Calculated properties

## CsVCl6(010) (space group C2/m, #12), 17.2 Å thick film
MS0 results
electron affinity (EA): 6.21 eV